At the hybrid DFT (HSE06) level, AlIn2PSb2 (010) (Cm) (4.4 Å film) shows a calculated lowest direct band-gap energy E_dir of 2.204 eV.

At the HSE06@PBE level, ordered AlP0.5Sb0.5 (11-20) (P3m1) (12.3 Å film) shows a calculated lowest direct band-gap energy E_dir of 1.500 eV.

At the HSE06+D3(BJ) level, Al2GaIn2P5 (11-20) (R3m) (6.0 Å film) shows a calculated lowest direct band-gap energy E_dir of 1.346 eV.

At the RPBE level, anosovite-type N5Ta3 shows a calculated lowest direct band-gap energy E_dir of 1.490 eV.

At the PBE+D3(BJ) level, AlAsGa2P2 (11-20) (P3m1) (7.9 Å film) shows a calculated lowest direct band-gap energy E_dir of 1.528 eV.

At the r2SCAN0 level, the (100) surface of Ga5NP3As (Imm2) (7.5 Å film) shows a calculated lowest direct band-gap energy E_dir of 2.147 eV.

At the HSE06@PBE level, AlGaIn2N4 (010) (Cm) (5.0 Å film) shows a calculated lowest direct band-gap energy E_dir of 1.684 eV.

At the DFT (PBE) level, Al3InP2Sb2 (010) (Cm) (8.4 Å film) shows a calculated lowest direct band-gap energy E_dir of 1.310 eV.